## slab model of the monoclinic ZrO$_2$ (-111) surface (P21/c, free-standing, 6 cation layers), with 2 H2O taken up on each face, doped with 1 Sr for Zr and 1 O vacancy per 44 Å² cell, dopants in the middle layers
one-shot HSE06 on r2SCAN+rVV10 orbitals and geometries results
remark: not checked against measurements
energy of solution of rock-salt SrO with formation of monoclinic ZrO$_2$: 1.451 eV per Sr

## self-supporting (101)-cut sheet of tetragonal anatase (I41/amd) TiO$_2$ made up of 6 layers of cations, 2×1 cell, bare, doped with 1 Sr for Ti and 1 O vacancy per 39 Å² cell, dopants in the outermost cation layer
one-shot HSE06 on r2SCAN+rVV10 orbitals and geometries results
remark: not checked against measurements; includes a lasting rearrangement of the host
solution energy (taking up rock-salt SrO and giving off rutile TiO2): 0.063 eV per Sr